First-principles data

Calculations on an O atom (neighbours Zn at 1.92 Å (which has 4 O), In at 2.05 Å (5 O), In at 2.12 Å (5 O); 2.5 Å from the defect) at an O vacancy (charge +2; the missing O was bonded to 3 In and 1 Zn; nearest metals In at 2.3 Å, In at 2.5 Å, In at 2.6 Å, In at 2.8 Å and Zn at 2.9 Å) in amorphous indium zinc oxide with an atomic In:Zn ratio of 2:1 (1 eV smearing, energy calibration from the experimental ZnO peak position) with r2SCAN with a full core hole (remark: such values missed their lab check; a learned potential made the glass; includes a lasting rearrangement of the glass) yield an O K-edge XANES onset energy at σ = 0.25 Mb of 531.12 eV, an O K-edge XAS intensity-weighted average energy (IWAE, 528–548 eV) of 538.45 eV, an energy of the 1st of 5 peaks in the oxygen K-edge X-ray absorption spectrum of 532.9 eV, a hν at the 2nd of 5 O K-edge absorption maxima of 537.2 eV, an E_peak (O K-edge absorption, peak 3 of 5) of 539.8 eV and a position of the 4th of 5 absorption peaks at the O K edge of 542.1 eV.